Calculated properties

| Compound | Case | Method | Remark | Result |
|---|---|---|---|---|
| surface reaction MoCl5_ads + Si_ads → MoCl4_ads + SiCl_ads on Si-terminated Mo5Si3(110) | - | r2SCAN+rVV10//rev-vdW-DF2 | this method puts whole depositions too far uphill; a bond is so stretched that an adsorbate may be little more than its pieces | reaction energy (each species adsorbed separately) -1.02 eV |
| sinoite (Si2ON2) | As_O | r2SCAN with HSE06 band edges | an unsure finite-size correction; the host's gap may be too narrow; this method missed its lab check | transition level above valence band (+3/+2) 0.42 eV; transition level below conduction band (+3/+2) 6.20 eV; transition level above valence band (+2/+1) 0.88 eV; transition level below conduction band (+2/+1) 5.73 eV |
| amorphous gallium zinc oxide with an atomic Ga:Zn ratio of 1:2 | O atom (neighbours Zn at 1.88 Å (which has 4 O), Zn at 1.98 Å (4 O), Ga at 2.09 Å (4 O), Zn at 2.10 Å (4 O); 3.03 Å from the defect) at an O vacancy (charge +1; the missing O was bonded to 1 Ga and 3 Zn; nearest metals Ga at 1.9 Å, Zn at 2.2 Å, Zn at 2.3 Å, Zn at 2.5 Å and Zn at 3.5 Å) | HSE06 on r2SCAN geometries | a learned potential made the glass; it may ionize in a larger cell; this form is never the stable one in HSE06 | net s spin on the atom (in its PAW sphere) 0.010 electrons; net p spin on the atom (in its PAW sphere) 0.040 electrons |
| LaCl3(10-10) | reaction La(CH3)* + 2 Cl* → La vacancy + LaCl2(CH3)(g) at a top La atom (originally bonded to 8 Cl), 1.96 nm² cell | r2SCAN+rVV10 | not checked against measurements | desorption energy of the etch product 4.73 eV |
| the gas-phase dissociative ionization e⁻ + ZrCl4(PH3) → ZrCl3(PH3)⁺ + Cl + 2 e⁻ | - | r2SCAN-D4//ωB97X-D3(BJ) | not checked against measurements | thermochemical threshold energy at 0 K 11.14 eV |
| amorphous In2O3 | In atom (bonded to 6 O; 2.71 Å from the defect) at interstitial H (charge +1; as a hydroxyl; nearest metals In at 2.7 Å, In at 2.7 Å, In at 2.8 Å, In at 3.1 Å and In at 3.3 Å) | r2SCAN meta-GGA | not checked against measurements; a learned potential made the glass; includes a lasting rearrangement of the glass; without the cell's charged background, about 0.2 eV higher per unit of positive charge; with the core hole its sign may differ | initial-state In 1s binding-energy shift (relative to its element's mean in the defect-free film) 0.07 eV; initial-state In 1s binding-energy shift (relative to the same atom without the defect) 0.04 eV |
| reaction HfCl(NH2)2(g) → Hf(NH2)2(g) + Cl(g) | - | CCSD(T)//ωB97X-D3(BJ) | not checked against measurements; the spin-orbit correction may lower a closed shell slightly too much | bond dissociation energy at 0 K 5.06 eV |
| the reaction Mo(N(CH3)2)* + H* → Mo* + HN(CH3)2* on Mo/N-terminated β-Mo2N(001) | - | optB88-vdW//rev-vdW-DF2 | this method puts whole depositions too far uphill | reaction energy (each species adsorbed separately) 0.56 eV |
| a-InGaZnO4 (cooling rate 270 K/ps) | Ga atom (neighbours O at 1.87, 1.90 and 1.91 Å; nearest metal Zn at 2.81 Å; 1.32 Å from the defect) with the most spin in its sphere at an O vacancy (charge +1; the missing O was bonded to 2 In and 1 Ga; nearest metals Ga at 1.3 Å, In at 2.3 Å, In at 3.0 Å, Zn at 3.1 Å and Zn at 3.6 Å) | LAK on r2SCAN geometries | not checked against measurements; a learned potential made the glass; it may ionize in a larger cell; the isotropic part lacks core polarization; this form is never the stable one in HSE06 | isotropic ⁶⁹Ga hyperfine coupling 3119 MHz; principal ⁶⁹Ga hyperfine value (smallest in size) 3046 MHz; principal ⁶⁹Ga hyperfine value (middle in size) 3050 MHz; principal ⁶⁹Ga hyperfine value (largest in size) 3261 MHz |
| α-cristobalite SiO2(101) surface with a single-silanol density of 4.9 nm⁻² | reaction O-[C3H9Si]* + Ru(EtCp)2 → O-Ru(EtCp)* + [C3H9Si]EtCp (Ru(EtCp)2 = bis(ethylcyclopentadienyl)ruthenium) at a full inhibitor layer of (dimethylamino)trimethylsilane (bound by SiMe3(NMe2) + H* → SiC3H9* + C2H7N; 2.5 per nm²), 1.63 nm² supercell, gas pressure 10 Pa | transition-state theory on r2SCAN+rVV10 | not checked against measurements; from a constrained structure, not a true saddle; with estimated vibrations | log10 of the prefactor of the reaction from the adsorbed state in s⁻¹ (250 °C) 11.1; log10 of the rate constant of the reaction from the adsorbed state in s⁻¹ (250 °C) -38.5 |
| H2S adsorbed on Si(111), with one Cl on each top Si atom | coverage 0.87 per nm², intact | r2SCAN+rVV10 | - | deformation energy of the surface 0.00 eV; deformation energy of the adsorbate 0.00 eV; interaction energy of the deformed adsorbate and surface -0.15 eV; nonlocal dispersion term of the adsorption energy -0.09 eV; zero-point energy change on adsorption 0.03 eV; highest harmonic wavenumber of the adsorbate 2705 cm-1 |
| hydroxylated wurtzite ZnO(0001) (5.6 bridging OH/nm²) | surface Zn atom (bonded to 3 O, and to S of the adsorbate; 1.1 Å below the adsorbate-free surface's top heavy atom) beside reacted EtSH (split into C2H5S (on Zn) and H (on O)), adsorbate coverage of 0.92 per nm² | r2SCAN ΔSCF on r2SCAN+rVV10 geometries | its lab check passed, but had no case like this; the slab has an unscreened polarization field; other products may be lower | final-state (screening) part of the Zn 2p3/2 shift (relative to the substrate's own line) -0.12 eV |
| free-standing α-Ga2O3(0001) slab (corundum, R-3c) with 6 cation layers | hkl in the 5.0 × 5.0 × 13.4 Å cell setting, 2 H2O/22 Å² adsorbed on each face | r2SCAN on r2SCAN+rVV10 geometries | not checked against measurements; some molecules are loosely bound and turn easily; sensitive to the arrangement of H | magnitude of the difference between its faces' vacuum levels 0.00 eV |
| polar orthorhombic (Pca21) HfO2 with Al on 6.25% of the cation sites and compensating vacancies on 1.56% of the O sites, with the dopants filling adjacent cation planes in turn, normal to the polar phase's b axis | stress-free, Hf30Al2O63 cell | HSE06 hybrid DFT | not checked against measurements | computed band gap (counting any defect levels) 5.56 eV |
| amorphous SiOCN with 11 at.% H (Si40O40N18C10H14 model) | one Cl2 molecule | r2SCAN on r2SCAN+rVV10 geometries | not checked against measurements; the glass is a bond-switching model; for the intact gas, which may also react with the glass; may be too low, as a cell with no path isn't counted | barrier to permeation (highest point of the easiest path through the glass, relative to the free gas, median over 2 cells) 0.85 eV; barrier to diffusion (highest point of the easiest path through the glass, relative to the lowest site, median over 2 cells) 1.00 eV |
| the gas-phase dissociative electron attachment e⁻ + SiMe(NMe2)3 → SiMe(NMe2)2⁻ + NMe2 | - | PBE0-D3(BJ)//ωB97X-D3(BJ) | not checked against measurements | thermochemical threshold energy at 0 K 3.16 eV |
| elementary step MoOBr4* + * → MoOBr3* + Br* on tetragonal MoSi2(112) with Si termination | - | harmonic transition-state theory on optB88-vdW//rev-vdW-DF2 | the same calculation in rev-vdW-DF2 missed its lab check on barriers; further bonds break past the saddle | log10 of the backward rate constant in s⁻¹ (300 °C, per site at unit coverages) -0.9; log10 of the reaction probability per collision from the gas (300 °C) 0.0 |
| Si DB (back bonds: 2 Ge, 1 O) near the HfO2/SiO2/Si0.75Ge0.25(001) interface (Si0.75Ge0.25 pseudomorphic to Si) | 0.4 Å into the Si0.75Ge0.25 from interface 4, the lower (001) face of Si0.75Ge0.25 against SiO2, total charge 0, reaction: among the atoms of Si-H + HCl, a step that breaks Si-H, O-H and Hf-Cl and forms Si-Cl and H-H | HSE06 + transition-state theory with a kT/h prefactor | one path at one site in one model; a more direct path may be much lower; not checked against measurements | log10 of the zero-point-corrected forward rate per second (at 125 °C) -14.1; log10 of the zero-point-corrected forward rate per second (at 400 °C) -2.9 |
| uncovered (111) face of aluminum | O atom (in CO; bonded to C) of the adsorbed product of the step Mo(CO)6 → Mo(CO)5* + CO*, adsorbate coverage of 0.91 per nm² | RPBE ΔSCF on r2SCAN+rVV10 geometries | not checked against measurements; the product may have lower forms | core-level O 1s binding-energy shift (relative to O bonded to C in gaseous hexacarbonylmolybdenum, after adding the adsorbate-free surface's work function) -3.02 eV |
| non-polar orthorhombic (Pbcn) HfO2 with Zr on 25% of the cation sites, with the dopants filling adjacent cation planes in turn, normal to the polar phase's a axis | σ = 0, Hf24Zr8O64 supercell | HSE06 on r2SCAN+rVV10 geometries | not checked against measurements | energy relative to the polar Pca21 phase 7.3 meV per formula unit |
| V_O near the interface of m-HfO2 (001) over amorphous SiO2 | d = 6.2 Å from interface 1 into a-SiO2, local coordination 2 × Si | HISS | one site in one model; includes a wider rearrangement of the stack; not converged with the cell's size; the same calculation in HSE06 missed its lab check | transition level above valence band of monoclinic HfO2 (+2/0) 4.34 eV |
| amorphous TiO2 with 4.1 OH per nm², carrying the product of O-H* + MoO2Cl2 → O-MoO2Cl* + HCl | reaction MoO2Cl* + H2 → MoHOCl(OH)*, 1.46 nm² cell | r2SCAN+rVV10 | one patch of a glass that a learned potential made; the precursor's own reaction is doubtful | length of the new H-O bond in the product 0.97 Å; length of the new Mo-H bond in the product 1.66 Å |
| cleavage of the Ti-N bond by aqueous F⁻ in the TiF3-NH2 cluster model of an oxidized Ti nitride surface | 1 M etchant, 3 more waters treated explicitly, bond from the metal to the incoming group forms first | DLPNO-CCSD(T)/CBS//B3LYP-D4 plus ωB97M-V/SMD solvation | this method missed its lab check; the change with temperature is unreliable; the metal has fewer neighbors than in many solids, so may react far more easily than its film; the metal may hold too few waters; ωB97M-V's barriers on metals are below measured ones | log10 of the Eyring rate per bond in s⁻¹ (80 °C, 1 mol/L of etchant) 5.7 |
| Ge(111):H, one H on each top Ge atom, after substituting I for 2.4 H per nm² | removal of one surface atom as GeI(g), simulation cell with a 1.25 nm² cross-section parallel to the surface | RPBE//r2SCAN+rVV10 | not checked against measurements; an upper bound | removal energy (at the easiest site found, with any ligands taken from the surface) 3.46 eV |
| an O vacancy holding one H in amorphous In-Ga oxide (In:Ga = 3:1) | charge -1, with H bonded to Ga at 1.64 Å, In at 2.25 Å, and 2.69 Å from the nearest O | r2SCAN meta-GGA | a learned potential made the glass; this method's wavenumbers just missed their lab check | highest harmonic wavenumber of H 1584 cm-1; Bader charge of H -0.49 e |
| interstitial hydrogen in amorphous indium zinc oxide (In:Zn = 1:5) | 150-atom supercell, sample 6 | HSE06 + transition-state theory with r2SCAN prefactors | a learned potential made the glass; the activation energy is too high, to judge by measurements; the highest saddle's energy is only estimated | activation energy of the defect's diffusivity (charge +1, 100 to 400 °C) 0.91 eV; log10 of the diffusivity's Arrhenius prefactor in cm²/s (charge +1, 100 to 400 °C) -2.1 |
| wurtzite AlN with Gd on 8.33% of the cation sites | (0001) film at -1% biaxial strain, one quasi-random Al44Gd4N48 cell | HSE06 on r2SCAN+rVV10 geometries | this method missed its lab check; 4f levels left out | computed band gap (counting any defect levels) 4.90 eV |
| Si_Hf at the 180° domain wall on (100) in polar orthorhombic HfO2 (space group Pca2_1) | defect at (0.5, 0, 0.5) of the nonpolar prototype cell, charge state 0, one per 51 Å² of a wall that preserves the tetragonal pattern and polar-layer registry and moves with each O staying in its cation tetrahedron | HSE06 on r2SCAN+rVV10 geometries | not checked against measurements; the wall slides freely from some places; the fixed cell favours places midway through a step; depends on the cell's width; a well on the path isn't counted | highest overall climb for the wall to pass the defect (easier direction) 1.546 eV; highest overall climb for the wall to pass the defect (harder direction) 1.546 eV |
| amorphous Ga-Zn oxide (Ga:Zn = 1:5) | O atom (bonded to 1 Ga and 2 Zn; 2.75 Å from the defect) at interstitial H (charge -1; as a hydroxyl; nearest metals Zn at 2.4 Å, Zn at 2.4 Å, Zn at 2.6 Å, Zn at 2.6 Å and Zn at 3.3 Å) | LAK on r2SCAN geometries | such values missed their lab check; a learned potential made the glass; it may ionize in a larger cell; metals trap two of the electrons, and in HSE06 such forms are almost never as stable as charge +1; includes a lasting rearrangement of the glass | quadrupole coupling C_Q of ¹⁷O 3.73 MHz |
| gas-phase reaction Mn(tfac)2 → Mn(tfac) + tfac | tfac: trifluoroacetylacetonato | a collision-limit estimate on ωB97M(2)//PBE0-D3(BJ) | not checked against measurements | log10 of an upper bound on the high-pressure rate constant in s⁻¹ (200 °C) -29.2; log10 of an upper bound on the high-pressure rate constant in s⁻¹ (300 °C) -20.5; log10 of an upper bound on the high-pressure rate constant in s⁻¹ (400 °C) -14.4 |
| gas-phase dissociative ionization e⁻ + SiH2(nPr) → SiH2⁺ + nPr + 2 e⁻ | - | PBE0-D3(BJ)//ωB97X-D3(BJ) | not checked against measurements | thermochemical threshold energy at 0 K 11.68 eV |
| gaseous GaCl(OH2) | name: aquachlorogallium | ωB97X-D3(BJ) | - | Hirshfeld charge on the Ga atom 0.23 e; Hirshfeld charge on the Cl atom -0.34 e; Hirshfeld charge on the aqua ligand 0.10 e |